Calculated properties

BF2(a) → BF(a) + F(a) on the Mo(111) facet was studied in optB88-vdW//rev-vdW-DF2 (remark: not checked against measurements), where its ΔE of reaction with adsorbates at infinite separation equals -0.32 eV.
Within ωB97M-V//ωB97X-D3(BJ), gaseous RuOF (name: fluorooxoruthenium) (remark: a ground state's spin is unsure) is found to have an oxygen 2p content of the orbital containing the added electron in the relaxed negative ion of 59 %, a ruthenium 4d content of the orbital containing the added electron in the relaxed negative ion of 34 % and an RMS radius of the excess-electron orbital in the relaxed anion of 1.4 Å.
Al(CH3)Cp adsorbed on Al-terminated γ-TiAl(110) was studied in rev-vdW-DF2, where its Bader charge on the adsorbate (net) equals -0.62 e, its adsorption-induced work function change at a coverage of one adsorbate per 1.37 nm² equals -0.38 eV and its wavenumber of the stiffest harmonic adsorbate mode equals 3138 cm-1.
interstitial H at the (113) twin boundary of C54-TiSi2 (1.4 solute atoms per nm², with a the shortest axis and c the longest) was studied in RPBE (remark: not checked against measurements), where its segregation energy at the most favourable site relative to the corresponding bulk TiSi2 site, negative if bound equals -0.57 eV.
Within ωB97M-V//ωB97X-D3(BJ), gaseous Si(NMe2)2(OEt) (name: bis(dimethylamido)(ethoxo)silicon) is found to have a weight of the vertical-ionisation hole orbital outside the span of the occupied free-atom shells of 5 % and an RMS radius of the vertically ionized orbital of 1.8 Å.
Within detailed balance with unit sticking on optB88-vdW//rev-vdW-DF2, the HCN adsorbate on the Co/Si-terminated CoSi2(110) facet (remark: the same calculation in rev-vdW-DF2 missed its lab check on binding energies) is found to have a log10 of the thermal desorption rate constant k_des in s⁻¹ at 200 °C of 3.0, a log10 of the thermal desorption rate constant k_des in s⁻¹ at 300 °C of 5.4 and a log10 of the thermal desorption rate constant k_des in s⁻¹ at 400 °C of 7.1.
The reaction Mg* + 2 CF3COOH(g) → Mg vacancy holding 2 H + Mg(CF3COO)2(g) at a top Mg atom (originally bonded to 5 O) on MgO (100) surface, no adsorbates (1.41 nm² cell) was studied in HSE06-D3(BJ)//r2SCAN+rVV10 (remark: r2SCAN+rVV10 missed its lab check on which materials etch), where its energy of the overall reaction per atom removed equals 0.85 eV.
interstitial O in amorphous InGaZnO4 of low density (5.53 g/cm³) (at a site where it rests at charge 0 as a peroxide ion, with O bonded to Zn at 2.00 Å, In at 2.12 Å, Zn at 2.35 Å, In at 2.64 Å, and O bonded to In at 2.09 Å) was studied in hybrid DFT (HSE06) (remark: a learned potential made the glass; not checked against measurements, and a related check on crystals missed; the RPA puts such levels lower in energy; one site in one model), where its trap depth E_c − E_t (−2/0) equals 1.52 eV.
Within DFT (r2SCAN), an O atom (bonded to 4 In at 2.20 to 2.27 Å) in a-InGaO (In:Ga = 2:1) (defect-free, quenched sample 1) (remark: such values missed their lab check; a learned potential made the glass) is found to have a ¹⁷O quadrupolar coupling constant C_Q of 2.57 MHz and a quadrupolar asymmetry of 0.44.
A Hf atom (bonded to 6 O at 2.00 to 2.29 Å; 2.5 Å into the monoclinic HfO2(001) from the electrode's outer plane) in a stack of TiN(111)/m-HfO2(001)/TiN(111) stack was studied in LAK ΔSCF on r2SCAN geometries (remark: atoms' shifts narrowly missed their lab check; one small model of the interface; the oxide's binding energies are probably too high), where its ΔBE (Hf 4f, Fermi-referenced solid minus vacuum-referenced HfF4 gas) equals -8.76 eV.
iodine adatom layer on the HfN(100) surface exposing both hafnium and nitrogen (1.03 nm² cell) was studied in rev-vdW-DF2 (remark: the program warned about an electronic state), where its surface work function at 7.8 adsorbates/nm² equals 4.92 eV and its average Bader charge per adsorbate at a coverage of 7.8 nm⁻² equals -0.47 e.
S substituting for As in B3 AlAs (charge +1) was studied in DFT-PBEsol, where its distance between S and its 4 nearest Al neighbours equals 2.47 Å and its harmonic sulfur–aluminum stretch constant for the 4 closest aluminum atoms equals 2.2 eV/Å².
a single gas-phase pair of neutral C and Cl atoms (lowest electronic state found, head-on collision, by centre-of-mass energy) was studied in scalar-relativistic MP2 (remark: not checked against measurements), where its r_min at 1 eV equals 1.229 Å, its r_min at 3 eV equals 1.184 Å, its r_min at 10 eV equals 1.082 Å, its r_min at 30 eV equals 0.935 Å, its r_min at 100 eV equals 0.727 Å and its r_min at 300 eV equals 0.4949 Å.
F substituting for O neighboring F substituting for O in α-Al2O3 (charge 0, atom: F with 2 Al at 1.74 to 1.82 Å, part of the defect) was studied in r2SCAN ΔSCF (remark: such values missed their lab check, which had only other elements), where its F 1s binding energy minus that of fluorine substituting for oxygen in charge state +1 equals -2.10 eV, its F 1s initial-state CLS vs. F_O (q = +1) equals -2.06 eV and its core-hole screening contribution to the F 1s binding-energy shift with respect to substitutional F_O with charge +1 equals -0.04 eV.
Within DFT (r2SCAN), interstitial H in a stack of monoclinic HfO2(010) between W(110) electrodes with 5.6 more O per nm² (1.3 Å from the electrode's outer plane at interface 1, 9.4×10¹³ per cm²) (remark: one site in one model; only its sign was checked against measurements) is found to have a shift in electron barrier height (positive if the EWF increases) of -0.02 eV.
Within HSE06 on r2SCAN geometries, an O atom (bonded to 2 In and 2 Ga at 1.85 to 2.36 Å) in a-InGaO (In:Ga = 1:1) (defect-free, quenched sample 1) (remark: such values missed their lab check; a learned potential made the glass) is found to have a ¹⁷O quadrupolar coupling constant C_Q of 2.91 MHz.
Within transition-state theory on HSE06-D3(BJ)//r2SCAN+rVV10, the reaction H* + H* → H2(g) (recombinative desorption) at facing atoms of two dimer rows (Si-H and Si-H) on otherwise clean silicon (001)-(2×1) surface (2.36 nm² cell) (remark: r2SCAN+rVV10 missed its lab check on barriers; a bare dimer is flat rather than buckled in some state; a spin crossing wasn't calculated; a state with two lone dangling bonds may have a lower, spin-polarized form; its electronic state is in doubt) is found to have a base-10 logarithm of the barrier-crossing rate constant in s⁻¹ at 400 °C of -4.8, a base-10 logarithm of the barrier-crossing rate constant in s⁻¹ at 600 °C of -0.6, a base-10 logarithm of the barrier-crossing rate constant in s⁻¹ at 800 °C of 2.1 and a base-10 logarithm of the barrier-crossing rate constant in s⁻¹ at 1000 °C of 3.9.
Within optB88-vdW//rev-vdW-DF2, CH3CCHC(a) → CH2CCHC(a) + H(a) on the Ru(10-15) facet (remark: the same calculation in rev-vdW-DF2 missed its lab check) is found to have an intrinsic activation energy of the surface step, from the adsorbed reactant of 0.55 eV.
polar orthorhombic (Pca21) ZrO2 with La on 6.25% of the cation sites and Ta on 6.25% of the cation sites (stress-free, one quasi-random Zr28La2Ta2O64 cell, uniform polarization reversal with oxygen crossing the cation planes, through Pbcm) was studied in HSE06 on r2SCAN+rVV10 geometries (remark: not checked against measurements), where its energy barrier for polarization reversal equals 150.3 meV per formula unit.
Within r2SCAN-D4//ωB97X-D3(BJ), F atom loss from gaseous VO2F to form VO2 (remark: not checked against measurements) is found to have a 0 K bond dissociation energy of 5.87 eV.
A surface W atom (bonded to 10 W, and to 2 F of the adsorbate; level with the adsorbate-free surface's top heavy atom) beside reacted SF6 (split into FS (on W) and 5 × F (on W)) on W(110) (clean surface) (coverage 0.88 per nm²) was studied in RPBE ΔSCF on r2SCAN+rVV10 geometries (remark: its lab check passed, but had no case like this; other products may be lower), where its W 4f7/2 core-level binding energy (CLBE, Fermi-level reference, aligned to one measured peak) equals 31.54 eV and its ΔBE(W 4f7/2) vs. the substrate peak equals 0.14 eV.
N substituting for O in rutile GeO2 (P42/mnm) (charge +2, spin 1/2, about C1 symmetry, nucleus: O with 1 N at 1.41 Å and 3 Ge at 1.98 to 2.18 Å, 1.41 Å from the atom with the most spin) was studied in r2SCAN on HSE06 geometries (remark: this charge is never the stable one; in a test radical the isotropic part was over 25% off the all-electron value), where its ¹⁷O isotropic hyperfine coupling constant equals -15.7 MHz and its A_dip(¹⁷O) (A∥ = A_iso + 2A_dip) equals -12.3 MHz.
Within scalar-relativistic PBE0, a single gas-phase pair of neutral Zn and Au atoms (lowest electronic state found, head-on collision, by centre-of-mass energy) (remark: not checked against measurements) is found to have a r_min at 1000 eV of 0.667 Å and a r_min at 3000 eV of 0.4924 Å.
Within G0W0@r2SCAN + r2SCAN relaxation energies, Ta at an interstitial site in zinc-blende GeSi (F-43m) (remark: a lower state may be missing; spin-orbit coupling matters here, and is left out; less sure for a partly filled d or f shell; not converged with the cell's size; not checked against measurements) is found to have a trap level E_t − E_v (0/+1) of 0.58 eV.
Within r2SCAN+rVV10, Sb adatom on free-standing 1H-WSe2 monolayer with a W monovacancy (remark: not checked against measurements; assumes that the spin changes freely; leaving the opening costs more) is found to have an activation energy for penetration of the sheet from its lowest-energy site of 2.52 eV.
lithium- and boron-codoped wurtzite ZnO, with 16.7% and 16.7% of cation sites occupied, respectively (stress-free, one quasi-random Zn32Li8B8O48 cell) was studied in DFT (r2SCAN) (remark: not checked against measurements), where its a lattice parameter equals 3.144 Å and its c-axis length equals 5.025 Å.
Within PBEsol on r2SCAN+rVV10 geometries, a free-standing (001) film of 6 cation layers cut from polar orthorhombic (Pca21) HfO2 (polar axis c, 1×2 cell, with 2 × (OH⁻ added on the positive face and H⁺ added on the negative face), doped with 1 Ca for Hf and 1 O vacancy per 52 Å² cell, dopants in the outermost cation layer at the polarization's positive face) (remark: not checked against measurements; sensitive to the arrangement of H) is found to have a Δ[E_vac(+P face) − E_vac(−P face)] on doping of 0.76 eV.
the reaction Al(C2H5)F* → AlF* + C2H5* on Al-terminated Al3Ta(110) was studied in harmonic transition-state theory on rev-vdW-DF2 (remark: this method missed its lab check on barriers; the saddle has no imaginary mode on a rigid slab; the saddle is mainly another motion than the bond's breaking), where its log10 of the forward rate constant in s⁻¹ at 200 °C equals 2.6, its log10 of the forward rate constant in s⁻¹ at 300 °C equals 4.4, its log10 of the forward rate constant in s⁻¹ at 400 °C equals 5.7 and its log10 of the reverse rate constant in s⁻¹ at 300 °C, per site at unit coverages equals 10.0.
The 24 Zn atoms in amorphous In-Ga-Zn oxide (In:Ga:Zn = 1:3:2) (defect-free, quenched sample 4) was studied in r2SCAN with semicore states (remark: such values missed their lab check; a learned potential made the glass), where its site-averaged absolute value of C_Q for ⁶⁷Zn (all Zn sites) equals 20.5 MHz, its mean absolute value of C_Q (e²qQ/h) for ⁶⁷Zn in the 20 ZnO4 polyhedra equals 20.7 MHz and its mean absolute value of C_Q (e²qQ/h) for ⁶⁷Zn in the 4 ZnO5 polyhedra equals 19.1 MHz.
Within PBE0-D3(BJ)/SMD//B3LYP-D4, the breaking of the silicon-silicon bond in SiH(OH)2-SiH3 (a molecular model of silicon) by the F⁻ ion in water (3 further explicit waters, etchant at 1 mol/L, associative path) (remark: this method missed its lab check) is found to have a ΔG‡(25 °C, largest rise from reactants or any earlier minimum) of 48.3 kJ/mol and a per-bond log10 TST rate (rate in s⁻¹) for 1 M etchant at T = 25 °C of 4.3.
Within ωB97M-V/C-PCM//B3LYP-D4 with no outer waters, the aqueous half-reaction [Cr(OH)3(H2O)3] + H⁺ + e⁻ ⇌ [Cr(OH)2(H2O)3] + H2O (remark: the same calculation in ωB97M-V/SMD missed its lab check) is found to have a standard reduction potential vs. SHE of -0.31 V.
the elementary step AlFI3* + * → AlI3* + F* on Al3Ti(110) with Al termination was studied in RPBE//rev-vdW-DF2 (remark: the path may rise further; only an estimate, as no saddle converged; further bonds break past the saddle), where its intrinsic activation energy of the surface step, from the adsorbed reactant equals 1.03 eV.